Calculated properties

amorphous In-Ga-Zn-O (In:Ga:Zn = 4:2:3), O atom (bonded to 3 In and 1 Ga; 3.08 Å from the defect) at an O vacancy holding one H (charge -1; as H on metal; the missing O was bonded to 2 In and 2 Zn; nearest metals In at 2.1 Å, Zn at 2.2 Å, Zn at 2.3 Å, In at 2.4 Å and In at 2.8 Å) by LAK on r2SCAN geometries (remark: such values missed their lab check; a learned potential made the glass; it may ionize in a larger cell; metals trap two of the electrons, and in HSE06 such forms are almost never as stable as charge +1; the sign means little, as η is near 1) => quadrupole coupling C_Q of ¹⁷O -2.71 MHz
the gas-phase dissociative electron attachment e⁻ + OiPr → Me2CO + H⁻, parent molecule: isopropoxyl radical by ωB97M-V//ωB97X-D3(BJ) (remark: not checked against measurements) => thermochemical threshold energy at 0 K -0.30 eV
α-cristobalite SiO2(101) with 4.9 Q³ silanols/nm², surface O atom (bonded to H and Si, and to Zr of the adsorbate; level with the adsorbate-free surface's top heavy atom) beside the adsorbed product of the step O-Zr(C5H5)(NMe2)2* + H → O-Zr(C5H5)(NMe2)* + HNMe2 (earlier: ZrCp(NMe2)3 binds at O-H and loses NMe2 as HNMe2), 0.61 nm⁻² coverage by r2SCAN ΔSCF on r2SCAN+rVV10 geometries (remark: its lab check passed, but had no case like this; the product may have lower forms) => initial-state part of the O 1s shift (relative to the substrate's own line) 1.24 eV
AlMe2Cl adsorbed on bare monoclinic HfO2(-111), adsorbed as the whole molecule, 0.76 per square nanometre by r2SCAN+rVV10 => shortest bond from adsorbate C to surface Hf 2.81 Å, shortest bond from adsorbate Cl to surface Hf 2.68 Å, shortest bond from adsorbate Al to surface O 1.76 Å, largest change in Al-Cl bond length on adsorption 0.191 Å, largest change in Al-C bond length on adsorption 0.075 Å
Ru (ruthenium metal) (space group P63/mmc), atomic N adsorbate on the (0001)-oriented surface, dense-packed B step with triangular microfacets, non-reconstructed (01-19) vicinal with an A-B-A-B step sequence and 10.5 Å mean step spacing, step-site N* bound to 2 Ru_edge, one every 8.1 Å of step by r2SCAN+rVV10 on rescaled PBEsol geometries (remark: not checked against measurements) => energy relative to its best terrace site 0.43 eV
Hf(NH)Br2 on Hf/N-terminated HfN(100) by rev-vdW-DF2 => N-H bond length within the adsorbate 1.02 Å
Al7BN8 (space group Cm), O in an interstitial position, atomically ordered alloy by HSE => distance from the O atom to its nearest neighbour, Al (charge -2) 1.95 Å
clean (110)-oriented GaAs surface, Cl atom (bonded to Ga of the surface) of the adsorbed product of the step MoO2Cl2 → MoO2Cl* + Cl*, 0.74 nm⁻² coverage by r2SCAN ΔSCF on r2SCAN+rVV10 geometries (remark: not checked against measurements; the product may have lower forms) => core-level Cl 2p3/2 binding-energy shift (relative to Cl bonded to Mo in gaseous MoO2Cl2) -3.60 eV, initial-state part of the Cl 2p3/2 shift (relative to Cl bonded to Mo in gaseous MoO2Cl2) -1.77 eV, final-state (screening) part of the Cl 2p3/2 shift (relative to Cl bonded to Mo in gaseous MoO2Cl2) -1.83 eV
Ni3Si (space group Pm-3m), Si vacancy by GGA-PBEsol (remark: the same calculation in r2SCAN missed its lab check on diffusion in compounds; uses lower magnetic states in which it wasn't relaxed) => migration barrier 2.36 eV, activation energy of diffusion, formation plus migration (stoichiometric crystal at 300 °C) 4.65 eV
reaction H2O2 + Zr(OH)3(NHZr(OH)3) → Zr(OH)3(OOH) + Zr(OH)3(NH2) in aqueous solution, undissociated species, c = 1 mol/L, pure H2O as implicit solvent only by PBE0-D3(BJ)/SMD//B3LYP-D4 (remark: checked against only a few measurements) => Gibbs energy of reaction at 25 °C -71.0 kJ/mol
amorphous In-Zn oxide (In:Zn = 1:3), O atom (bonded to 1 In and 3 Zn; 3.10 Å from the defect) at an O vacancy (charge 0; the missing O was bonded to 1 In and 3 Zn; nearest metals In at 1.7 Å, Zn at 1.8 Å, Zn at 1.9 Å, Zn at 2.3 Å and Zn at 3.4 Å) by r²SCAN (remark: such values missed their lab check; a learned potential made the glass) => quadrupole coupling C_Q of ¹⁷O 4.03 MHz, field-gradient asymmetry η 0.49
vacancy-compensated Sr-doped HfO2 in the antipolar Pbca structure, 3.12% Sr on cation sites, 1.56% V_O on O sites, polar-phase (111) in-plane lattice, ε∥ = +2%, this phase in its lowest-energy epitaxial orientation, single quasirandom Hf31SrO63 supercell by HSE06 on r2SCAN+rVV10 geometries (remark: not checked against measurements) => calculated band gap (counting any defect levels) 5.8 eV
sinoite (disilicon dinitride oxide), Ce atom occupying a Si lattice site by DD-RSH-CAM (remark: less sure for a partly filled d or f shell; the host's gap may be too wide; not checked against measurements) => transition level above valence band (+1/0) 1.39 eV, transition level below conduction band (+1/0) 6.71 eV, transition level above valence band (0/-1) 4.38 eV, transition level below conduction band (0/-1) 3.72 eV
uncovered (111) face of CoSi2 with a terminal silicon–cobalt–silicon trilayer, surface Si atom (bonded to 3 Co and 3 Si, and to O of the adsorbate; 0.1 Å below the adsorbate-free surface's top heavy atom) beside reacted EtCOOH (split into C3H5O (on Co and Si) and OH (on Si)), 0.91 nm⁻² coverage by r2SCAN+rVV10 (remark: other products may be lower) => shortest bond length Si-Co 2.23 Å, longest bond length Si-Co 2.33 Å, shortest bond length Si-Si 2.55 Å, longest bond length Si-Si 2.58 Å, bond length Si-O (to the adsorbate) 1.75 Å
amorphous In-Ga-Zn-O (In:Ga:Zn = 5:1:3), O atom (bonded to 1 In, 1 Ga and 2 Zn; 2.50 Å from the defect) at an O vacancy holding one H (charge +1; as H on metal; the missing O was bonded to 2 In, 1 Ga and 1 Zn; nearest metals In at 2.0 Å, In at 2.2 Å, Zn at 2.5 Å, Ga at 2.8 Å and Zn at 3.6 Å) by r²SCAN (remark: not checked against measurements; a learned potential made the glass; the structure isn't a minimum in HSE06; without the cell's charged background, about 0.2 eV higher per unit of positive charge; with the core hole its sign may differ) => initial-state O 1s binding-energy shift (relative to its element's mean in the defect-free film) 0.68 eV, initial-state O 1s binding-energy shift (relative to the same atom without the defect) 0.40 eV
bare amorphous Al2O3, surface Al atom (bonded to 4 O; 2.4 Å below the adsorbate-free surface's top heavy atom) beside reacted SiCl4 (split into Cl2Si (on O) and 2 × Cl (on Al)), coverage 0.90 per nm² by HSE06 ΔSCF on r2SCAN+rVV10 geometries (remark: its lab check passed, but had no case like this; one small patch, and a learned potential made the glass; other products may be lower) => core-level Al 2p3/2 binding-energy shift (relative to the substrate's own line) 0.65 eV
CH3O(ads) → CH3(ads) + O(ads) on ε-TaN(10-11) (N termination) by RPBE//rev-vdW-DF2 (remark: not checked against measurements) => reaction energy (each species adsorbed separately) -1.55 eV
p(2×2)-O/Ir(111) (0.25 ML, fcc hollow), surface Ir atom (bonded to 9 Ir, and to N of the adsorbate; 1.0 Å below the adsorbate-free surface's top heavy atom; one of 2 alike) beside intact adsorbed Zr(NMe2)4, 0.98 nm⁻² coverage by RPBE ΔSCF on r2SCAN+rVV10 geometries (remark: its lab check passed, but had no case like this) => core-level Ir 4f7/2 binding energy (from the Fermi level, calibrated to one measured line) 60.46 eV, core-level Ir 4f7/2 binding-energy shift (relative to the substrate's own line) -0.35 eV
substitutional Ir on the Ti site in amorphous Ti47N33O20, averaged over the different sites by PBEsol on r2SCAN geometries (remark: not checked against measurements; a learned potential made the glass) => substitution energy (against bulk Ir and bulk Ti) 3.94 eV
decomposition CH2OH* → CHOH* + H* over MnP-structured RhSi (011), Si termination, axes b < a < c by optB88-vdW//rev-vdW-DF2 (remark: the same calculation in rev-vdW-DF2 missed its lab check) => activation barrier from the adsorbed reactant 0.88 eV
Si(100)-(2×1) fully terminated by H–Si–Si–OH dimers, all oriented the same way along the row, reaction O-H* + InMe3 → O-InMe2* + CH4 (first ligand exchange), periodic cell with a 1.18 nm² cross section by HSE06-D3(BJ)//r2SCAN+rVV10 with a ωB97M-V cluster correction (remark: r2SCAN+rVV10 missed its lab check on barriers) => activation barrier (from the adsorbed state) 0.79 eV, transition-state energy (relative to the separated reactants) -0.18 eV, reverse barrier (from the adsorbed products) 1.79 eV, overall barrier (largest rise from any state to a later one, desorption included) 0.79 eV
amorphous-Al2O3/bixbyite-In2O3(001) stack, added F atom (bonded to 1 Al at 1.74 Å; 1.5 Å into the amorphous Al2O3 from the interface) at an O vacancy with added 2 F (charge 0; 0.8 Å into the amorphous Al2O3 from the interface) in a stack by r2SCAN ΔSCF on HSE06 geometries (remark: atoms' shifts narrowly missed their lab check; one small model of the interface; includes a wider rearrangement of the stack) => core-level F 1s binding energy (from the valence band maximum of bixbyite In2O3, calibrated to one measured line) 682.93 eV
gaseous POI2⁻, singlet, anion of: diiodooxophosphorus by ωB97X-D3(BJ) => harmonic wavenumber (mode 1 of 6 in ascending order) 66 cm-1, harmonic wavenumber (mode 2 of 6 in ascending order) 158 cm-1, harmonic wavenumber (mode 3 of 6 in ascending order) 197 cm-1, harmonic wavenumber (mode 4 of 6 in ascending order) 311 cm-1, harmonic wavenumber (mode 5 of 6 in ascending order) 342 cm-1, harmonic wavenumber (mode 6 of 6 in ascending order) 1245 cm-1
Li2RhGa (space group F-43m) by r2SCAN + Boltzmann transport with electron-phonon scattering (remark: this method missed its lab check on Hall coefficients for a constant mean free path) => ordinary weak-field Hall coefficient at 295 K (negative if electron-like) 0.402 ×10⁻¹⁰ m³/C, phonon-limited Hall mobility at 295 K 4.9 cm²/(V s)